Computed values

According to r2SCAN, the (110) surface of L12 ScGa3 (space group Pm-3m) has a work function φ of 4.14 eV.
According to r2SCAN+U, CeVO4F (space group C2/m) has a net magnetization of 0.00 μB/atom.
At the r2SCAN+D3 level, Zn(OH)Cl (space group No. 186) shows an IIR of the most intense line of 535 km/mol per formula unit, a total integrated infrared absorption intensity per unit volume of 32.41 km/mol per Å³, a strength of the most intense infrared absorption line normalised to the summed strength of all lines of 33 % and a frequency of the highest optical mode at q = 0 neglecting LO–TO splitting of 3705 cm-1.
According to r2SCAN+rVV10, the (101) surface of Gd5S7 (space group C2/m) has a work function φ of 3.94 eV.
According to r2SCAN+U, fingerite (Cu11V6O26) has a phonon mean free path at 50% cumulative lattice thermal conductivity at 300 K (BTE, r2SCAN+U) of 21.5 nm and a Γ_4ph/Γ_total of heat-carrying phonons at 300 K (r2SCAN+U, BTE) of 15.7 %.
At the r2SCAN level, Hf4GaN2 (space group No. 63) shows a crystallographic density Dx of 12.89 g cm⁻³, an energy relative to competing phases of 51 meV atom⁻¹, an E_coh per atom of 6.71 eV/atom and a density of states at the Fermi level of 0.31 per eV per atom.
At the PBEsol level, HgCdS2 (space group No. 156) (temperature: 300, grain: 20) shows a phonon contribution to the thermal conductivity along c at 300 K (Peierls–Boltzmann equation, GGA-PBEsol) of 2.04 W/m-K.
At the HSE06 level, Ga3AlN4 (space group No. 6) shows a calculated E_gap of 3.72 eV. Experimentally, Al0.25Ga0.75N (alloy) has an optical gap of 4.2 eV (film, nanostructure, 10 K, approximate absorption edge, waveguide layer in GaN quantum dot heterostructure, photoluminescence excitation).
At the PET-MAD, in a cluster expansion on structures that the potential relaxed and DFT didn't level, MgZnO2 (space group No. 33) (pair: Mg Zn) shows an anti-site defect concentration at T = 1000 K (MLIP-trained CE) of 50 % and an ordering energy from an MLIP-based cluster expansion of 0.0 meV atom⁻¹.
At the the bands' velocities (r2SCAN, with PBEsol's spin-orbit correction) level, Ag3Au4 (space group Immm) shows a plasma frequency (r2SCAN, with any SOC correction) of 7.79 eV.
According to Boltzmann equation in r2SCAN, with As's mass set to 127.6, Gd3As2Te (space group No. 164) (temperature: 300, mass of: As, mass: 127.6) has an average frequency-normalised phonon broadening at 300 K from Boltzmann transport in r2SCAN with a modified mass for one element of 0.38 %, an off-diagonal share of the phonon thermal conductivity at 300 K from r2SCAN Boltzmann transport with one atomic species assigned a different mass of 0.62 %, a Γ_4ph/Γ_total of heat-carrying phonons at 300 K (r2SCAN, BTE, mass of one element changed) of 11.2 % and a phonon mean free path at 50% cumulative lattice thermal conductivity at 300 K (BTE, r2SCAN, one element's mass changed) of 46.7 nm.
At the r2SCAN+U level, RaCuZnF7 (space group No. 14) shows a crystallographic density Dx of 6.07 g cm⁻³ and an energy relative to competing phases of -48 meV atom⁻¹.
According to r2SCAN, SiO2 (space group No. 122) has a modulus of rigidity of 32 GPa and a Young's modulus of 68 GPa. In experiments on SiO2 (amorphous, vitreous), the Young's modulus is 73 GPa (298 K). In experiments on SiO2 (quartz, P3121), the shear modulus is 29.47 GPa (single crystal, effective shear modulus of the quartz crystal microbalance plate, not an isotropic average).
At the r2SCAN with the gap of HSE06, with independent particles level, Ba2Ge5Si3O18 (space group No. 174) shows an imaginary part of the film's refractive index at 193 nm of 0.07 and a film RI at 193 nm of 1.99.
At the r2SCAN+rVV10 level, ErNi2P2 (space group No. 139) shows a modulus of rigidity of 95 GPa and a Young's modulus of 241 GPa.
At the r2SCAN+U level, the (10-11) surface of CuNbO3 (space group R3c) shows a surface energy σ of 0.90 J/m².